Calculated properties

ThPd2Si2 in I4/mmm, (114) surface by GGA-PBEsol => work function 3.84 eV